Computed values

PBE0 predicts that Sc2VO5 (space group I-4) (remark: doubtful) has a calculated widest gap near the Fermi level of 1.976 eV.

DD-RSH-CAM predicts that Au_Hg in CsHg2InSe4 (space group I222, No. 23) (sublattice concentration 1/8) has a calculated widest gap near the Fermi level of 1.851 eV, a net spin moment of the cell of 1 μB and a largest spin moment on one atom of 0.236 μB.

RS-DDH gives La2Hf3O9 (space group I23, No. 197) a calculated widest gap near the Fermi level of 5.091 eV and a calculated gap between filled and empty levels of 5.091 eV.

HSE06 predicts that Sc substituting for Zn in Cu2ZnGeTe4 (space group I-4) (1 in 4) (remark: doubtful) has a calculated widest gap near the Fermi level of 0.658 eV.